Simulation summary

| crystal | case | method | remark | result |
|---|---|---|---|---|
| a-In-Zn-O (cation ratio In:Zn = 2:1) | O atom (bonded to 2 In and 2 Zn; 2.70 Å from the defect) at an O vacancy holding two H (charge +2; as one H on metal and a hydroxyl; the missing O was bonded to 4 In; nearest metals In at 1.9 Å, In at 2.0 Å, In at 2.4 Å, In at 2.6 Å and In at 3.3 Å) | r2SCAN | such values missed their lab check; a learned potential made the glass; includes a lasting rearrangement of the glass | ¹⁷O quadrupolar coupling constant C_Q 4.06 MHz; asymmetry ηQ of the quadrupole coupling tensor 0.41 |
| amorphous In-Ga-Zn-O (In:Ga:Zn = 3:1:2) | O atom (bonded to 2 In and 2 Zn; 3.67 Å from the defect) at interstitial H (charge -1; as a hydroxyl; nearest metals Zn at 2.6 Å, In at 2.8 Å, Ga at 2.8 Å, In at 2.8 Å and Zn at 2.9 Å) | HSE06 on r2SCAN geometries | such values missed their lab check; a learned potential made the glass; it may ionize in a larger cell; metals trap two of the electrons, and in HSE06 such forms are almost never as stable as charge +1 | ¹⁷O quadrupolar coupling constant C_Q -1.58 MHz |
| amorphous In-Ga-Zn-O (In:Ga:Zn = 1:1:2) | O atom (bonded to 2 Ga and 1 Zn; 3.18 Å from the defect) at an O vacancy holding one H (charge +1; as H on metal; the missing O was bonded to 2 Ga and 1 Zn; nearest metals Ga at 1.7 Å, Zn at 2.1 Å, Ga at 2.4 Å, Zn at 3.5 Å and Zn at 3.6 Å) | LAK on r2SCAN geometries | such values missed their lab check; a learned potential made the glass | ¹⁷O quadrupolar coupling constant C_Q 5.01 MHz |
| a-Ga-Zn-O (cation ratio Ga:Zn = 5:1) | O atom (bonded to 3 Ga at 1.83 to 1.98 Å) (the lower in coupling of 2 such), pristine, quenched model 7 | LAK on r2SCAN geometries | such values missed their lab check; a learned potential made the glass | ¹⁷O quadrupolar coupling constant C_Q 4.98 MHz |
| amorphous In-Ga oxide (In:Ga = 1:2) | O atom (bonded to 1 In and 2 Ga; 3.78 Å from the defect) at an O vacancy holding two H (charge +2; as one H on metal and a hydroxyl; the missing O was bonded to 3 Ga; nearest metals Ga at 2.0 Å, Ga at 2.1 Å, Ga at 2.3 Å, Ga at 2.8 Å and Ga at 3.1 Å) | LAK on r2SCAN geometries | such values missed their lab check; a learned potential made the glass | ¹⁷O quadrupolar coupling constant C_Q 4.02 MHz |
| amorphous In-Ga-Zn-O (In:Ga:Zn = 2:3:1) | O atom (bonded to 1 In and 2 Ga; 2.69 Å from the defect) at an O vacancy with one H 3.0 Å away (charge -1; as H on metal; the missing O was bonded to 2 Ga and 1 Zn; the metals nearest to the vacant site are Zn at 1.8 Å, In at 2.0 Å, In at 2.5 Å, Ga at 3.3 Å and Ga at 3.5 Å) | HSE06 on r2SCAN geometries | such values missed their lab check; a learned potential made the glass; metals trap two of the electrons, and in HSE06 such forms are almost never as stable as charge +1; includes a lasting rearrangement of the glass | ¹⁷O quadrupolar coupling constant C_Q 5.55 MHz |
| amorphous In-Ga oxide (In:Ga = 3:1) | O atom (bonded to 3 In; 2.91 Å from the defect) at interstitial H (charge -1; as H on metal; nearest metals In at 1.9 Å, In at 2.0 Å, Ga at 2.7 Å, In at 3.2 Å and In at 3.2 Å) | r2SCAN | such values missed their lab check; a learned potential made the glass; usually not the lowest form at this charge; includes a lasting rearrangement of the glass | ¹⁷O quadrupolar coupling constant C_Q 4.59 MHz; asymmetry ηQ of the quadrupole coupling tensor 0.26 |
| amorphous In-Ga-Zn-O (In:Ga:Zn = 1:3:6) | O atom (bonded to 2 Ga and 2 Zn; 3.47 Å from the defect) at an O vacancy holding one H (charge +1; as H on metal; the missing O was bonded to 1 Ga and 3 Zn; nearest metals Zn at 1.8 Å, Zn at 1.8 Å, Zn at 2.7 Å, Zn at 2.9 Å and Ga at 2.9 Å) | LAK on r2SCAN geometries | such values missed their lab check; a learned potential made the glass; includes a lasting rearrangement of the glass | ¹⁷O quadrupolar coupling constant C_Q 1.14 MHz |
| a-Ga-Zn-O (cation ratio Ga:Zn = 1:1) | O atom (bonded to 2 Ga and 2 Zn; 3.57 Å from the defect) at an O vacancy holding two H (charge +2; as one H on metal and a hydroxyl; the missing O was bonded to 2 Ga and 1 Zn; nearest metals Ga at 1.5 Å, Zn at 2.4 Å, Ga at 2.5 Å, Zn at 3.1 Å and Zn at 3.3 Å) | r2SCAN | such values missed their lab check; a learned potential made the glass | ¹⁷O quadrupolar coupling constant C_Q 2.41 MHz; asymmetry ηQ of the quadrupole coupling tensor 0.59 |
| amorphous In-Ga-Zn-O (In:Ga:Zn = 4:1:1) | O atom (bonded to 4 In at 2.13 to 2.40 Å), pristine, quenched model 6 | LAK on r2SCAN geometries | such values missed their lab check; a learned potential made the glass | ¹⁷O quadrupolar coupling constant C_Q -1.60 MHz |
| a-In-Zn-O (cation ratio In:Zn = 1:1) | O atom (bonded to 4 In; 3.56 Å from the defect) at an O vacancy (charge +2; the missing O was bonded to 2 In and 2 Zn; nearest metals Zn at 2.1 Å, In at 2.3 Å, Zn at 2.5 Å, In at 3.0 Å and In at 3.6 Å) | LAK on r2SCAN geometries | such values missed their lab check; a learned potential made the glass; includes a lasting rearrangement of the glass | ¹⁷O quadrupolar coupling constant C_Q 2.06 MHz |
| a-In-Ga-O (cation ratio In:Ga = 1:5) | O atom (bonded to 1 In and 2 Ga; 2.39 Å from the defect) at interstitial H (charge -1; as a hydroxyl; nearest metals Ga at 2.6 Å, Ga at 2.6 Å, Ga at 2.7 Å, Ga at 2.8 Å and Ga at 3.0 Å) | LAK on r2SCAN geometries | such values missed their lab check; a learned potential made the glass; metals trap two of the electrons, and in HSE06 such forms are almost never as stable as charge +1; includes a lasting rearrangement of the glass | ¹⁷O quadrupolar coupling constant C_Q 5.55 MHz |
| amorphous In-Ga-Zn-O (In:Ga:Zn = 5:1:6) | O atom (bonded to 1 Ga and 2 Zn; 3.37 Å from the defect) at an O vacancy (charge +2; the missing O was bonded to 1 In and 3 Zn; nearest metals Zn at 2.2 Å, In at 2.3 Å, Zn at 2.3 Å, Zn at 2.9 Å and Zn at 3.7 Å) | LAK on r2SCAN geometries | such values missed their lab check; a learned potential made the glass; includes a lasting rearrangement of the glass | ¹⁷O quadrupolar coupling constant C_Q 4.76 MHz |
| a-In-Ga-O (cation ratio In:Ga = 2:1) | O atom (bonded to 2 In and 1 Ga; 2.29 Å from the defect) at interstitial H (charge +1; as a hydroxyl; nearest metals In at 2.4 Å, In at 2.4 Å, In at 2.7 Å, Ga at 2.7 Å and Ga at 2.9 Å) | HSE06 on r2SCAN geometries | such values missed their lab check; a learned potential made the glass | ¹⁷O quadrupolar coupling constant C_Q 6.19 MHz |
| amorphous In-Ga-Zn-O (In:Ga:Zn = 2:1:2) | O atom (bonded to 2 In and 1 Zn; 3.06 Å from the defect) at interstitial H (charge +1; as a hydroxyl; nearest metals Zn at 2.4 Å, In at 2.7 Å, In at 2.7 Å, In at 2.8 Å and Zn at 2.9 Å) | LAK on r2SCAN geometries | such values missed their lab check; a learned potential made the glass | ¹⁷O quadrupolar coupling constant C_Q 3.24 MHz |
| amorphous In-Zn oxide (In:Zn = 1:5) | O atom (bonded to 2 In and 2 Zn; 2.76 Å from the defect) at interstitial H (charge -1; as a hydroxyl; nearest metals Zn at 2.4 Å, Zn at 2.4 Å, Zn at 2.6 Å, Zn at 2.8 Å and In at 2.9 Å) | LAK on r2SCAN geometries | such values missed their lab check; a learned potential made the glass; it may ionize in a larger cell; metals trap two of the electrons, and in HSE06 such forms are almost never as stable as charge +1 | ¹⁷O quadrupolar coupling constant C_Q -1.32 MHz |
| a-Ga-Zn-O (cation ratio Ga:Zn = 1:2) | O atom (bonded to 3 Zn; 3.21 Å from the defect) at interstitial H (charge -1; as H on metal; nearest metals Zn at 1.6 Å, Ga at 2.9 Å, Zn at 3.0 Å, Zn at 3.2 Å and Ga at 3.4 Å) | HSE06 on r2SCAN geometries | such values missed their lab check; a learned potential made the glass; usually not the lowest form at this charge | ¹⁷O quadrupolar coupling constant C_Q 4.99 MHz |
| amorphous In-Ga-Zn oxide (In:Ga:Zn = 1:3:2) | O atom (bonded to 1 In, 2 Ga and 1 Zn at 1.96 to 2.16 Å), defect-free, quenched sample 8 | r2SCAN with semicore states | such values missed their lab check; a learned potential made the glass | ¹⁷O quadrupolar coupling constant C_Q -3.04 MHz |
| amorphous In-Ga-Zn-O (In:Ga:Zn = 2:1:1) | O atom (bonded to 1 In, 1 Ga and 2 Zn at 1.95 to 2.17 Å), pristine, quenched model 8 | LAK on r2SCAN geometries | such values missed their lab check; a learned potential made the glass | ¹⁷O quadrupolar coupling constant C_Q 2.94 MHz |
| amorphous In-Ga-Zn oxide (In:Ga:Zn = 1:2:1) | O atom (bonded to 1 In, 1 Ga and 2 Zn at 1.96 to 2.11 Å), defect-free, quenched sample 8 | r2SCAN with semicore states | such values missed their lab check; a learned potential made the glass | ¹⁷O quadrupolar coupling constant C_Q -1.09 MHz |
| a-Ga2O3 | O atom (bonded to 3 Ga; 2.88 Å from the defect) at an O vacancy holding one H (charge +1; as H on metal; the missing O was bonded to 3 Ga; nearest metals Ga at 2.0 Å, Ga at 2.0 Å, Ga at 2.2 Å, Ga at 3.1 Å and Ga at 3.3 Å) | r2SCAN | such values missed their lab check; a learned potential made the glass | ¹⁷O quadrupolar coupling constant C_Q 4.72 MHz; asymmetry ηQ of the quadrupole coupling tensor 0.76 |
| a-Ga-Zn-O (cation ratio Ga:Zn = 1:5) | O atom (of a hydroxyl; neighbours Zn at 1.99 Å (which has 4 O), Zn at 2.03 Å (4 O), Zn at 2.31 Å (5 O); H at 0.966 Å; 0.97 Å from the defect) at an O vacancy holding two H (charge +2; as one H on metal and a hydroxyl; the missing O was bonded to 4 Zn; nearest metals Zn at 1.9 Å, Zn at 1.9 Å, Zn at 2.3 Å, Zn at 2.9 Å and Zn at 3.1 Å) | HSE06 on r2SCAN geometries | such values missed their lab check; a learned potential made the glass | ¹⁷O quadrupolar coupling constant C_Q -6.97 MHz; asymmetry ηQ of the quadrupole coupling tensor 0.72 |
| amorphous In-Ga-Zn-O (In:Ga:Zn = 3:2:1) | O atom (bonded to 1 In, 2 Ga and 1 Zn; 2.34 Å from the defect) at an O vacancy holding one H (charge -1; as H on metal; the missing O was bonded to 1 In, 2 Ga and 1 Zn; nearest metals Ga at 1.8 Å, Ga at 2.2 Å, In at 2.5 Å, Ga at 3.0 Å and Zn at 3.2 Å) | HSE06 on r2SCAN geometries | such values missed their lab check; a learned potential made the glass; it may ionize in a larger cell; metals trap two of the electrons, and in HSE06 such forms are almost never as stable as charge +1; includes a lasting rearrangement of the glass; the sign means little, as η is near 1 | ¹⁷O quadrupolar coupling constant C_Q -3.28 MHz |
| low-density amorphous structure of InGaZnO4 at 5.24 grams per cubic centimetre | O atom (bonded to 3 In and 1 Zn; 2.56 Å from the defect) at an O vacancy with one H 2.6 Å away (charge -1; as H on metal; the missing O was bonded to 2 In and 2 Zn; the metals nearest to the vacant site are In at 1.6 Å, In at 2.0 Å, Zn at 2.2 Å, Zn at 2.3 Å and Ga at 3.4 Å) | r2SCAN | such values missed their lab check; a learned potential made the glass; metals trap two of the electrons, and in HSE06 such forms are almost never as stable as charge +1 | ¹⁷O quadrupolar coupling constant C_Q 2.05 MHz; asymmetry ηQ of the quadrupole coupling tensor 0.81 |
| a-In-Zn-O (cation ratio In:Zn = 5:1) | O atom (bonded to 4 In at 2.11 to 2.49 Å) (the higher in coupling of 2 such), pristine, quenched model 5 | LAK on r2SCAN geometries | such values missed their lab check; a learned potential made the glass | ¹⁷O quadrupolar coupling constant C_Q 2.80 MHz |
| amorphous Ga-Zn oxide (Ga:Zn = 2:1) | O atom (bonded to 3 Ga; 3.64 Å from the defect) (the higher in coupling of 2 such) at interstitial H (charge +1; as a hydroxyl; nearest metals Ga at 2.3 Å, Ga at 2.4 Å, Ga at 2.6 Å, Ga at 3.3 Å and Ga at 3.3 Å) | LAK on r2SCAN geometries | such values missed their lab check; a learned potential made the glass | ¹⁷O quadrupolar coupling constant C_Q 4.55 MHz |
| amorphous In-Ga-Zn-O (In:Ga:Zn = 5:1:3) | O atom (bonded to 2 In and 2 Zn; 3.27 Å from the defect) at an O vacancy (charge +2; the missing O was bonded to 1 In and 3 Zn; nearest metals Zn at 2.2 Å, In at 2.2 Å, Zn at 2.3 Å, Zn at 2.3 Å and In at 2.8 Å) | HSE06 on r2SCAN geometries | such values missed their lab check; a learned potential made the glass | ¹⁷O quadrupolar coupling constant C_Q -2.47 MHz |
| amorphous In-Ga-Zn oxide (In:Ga:Zn = 2:1:3) | O atom (neighbours Ga at 1.84 Å (which has 4 O), In at 2.13 Å (5 O), In at 2.15 Å (5 O); 2.36 Å from the defect) at an O vacancy (charge 0; the missing O was bonded to 1 In, 1 Ga and 2 Zn; nearest metals Zn at 1.6 Å, Zn at 1.6 Å, In at 2.0 Å, Ga at 2.3 Å and Zn at 3.3 Å) | r2SCAN | such values missed their lab check; a learned potential made the glass; the sign means little, as η is near 1 | ¹⁷O quadrupolar coupling constant C_Q 2.37 MHz; asymmetry ηQ of the quadrupole coupling tensor 0.85 |
| amorphous In-Ga-Zn oxide (In:Ga:Zn = 3:1:1) | O atom (bonded to 3 In and 1 Zn; 2.51 Å from the defect) at an O vacancy holding one H (charge -1; as H on metal; the missing O was bonded to 3 In and 1 Zn; nearest metals In at 2.0 Å, Zn at 2.2 Å, In at 2.3 Å, In at 2.3 Å and Ga at 3.0 Å) | HSE06 on r2SCAN geometries | such values missed their lab check; a learned potential made the glass; it may ionize in a larger cell; metals trap two of the electrons, and in HSE06 such forms are almost never as stable as charge +1; includes a lasting rearrangement of the glass | ¹⁷O quadrupolar coupling constant C_Q -2.91 MHz |
| a-In-Zn-O (cation ratio In:Zn = 1:3) | O atom (bonded to 1 In and 3 Zn; 3.44 Å from the defect) at interstitial H (charge -1; as a hydroxyl; nearest metals Zn at 2.3 Å, Zn at 2.5 Å, Zn at 2.7 Å, In at 2.7 Å and In at 2.7 Å) | LAK on r2SCAN geometries | such values missed their lab check; a learned potential made the glass; it may ionize in a larger cell; metals trap two of the electrons, and in HSE06 such forms are almost never as stable as charge +1 | ¹⁷O quadrupolar coupling constant C_Q -1.33 MHz |
| a-In-Ga-O (cation ratio In:Ga = 1:1) | O atom (bonded to 1 In and 2 Ga; 2.40 Å from the defect) at interstitial H (charge -1; as a hydroxyl; nearest metals Ga at 2.6 Å, In at 2.6 Å, In at 2.6 Å, Ga at 3.1 Å and In at 3.2 Å) | LAK on r2SCAN geometries | such values missed their lab check; a learned potential made the glass; it may ionize in a larger cell; metals trap two of the electrons, and in HSE06 such forms are almost never as stable as charge +1; includes a lasting rearrangement of the glass | ¹⁷O quadrupolar coupling constant C_Q 4.87 MHz |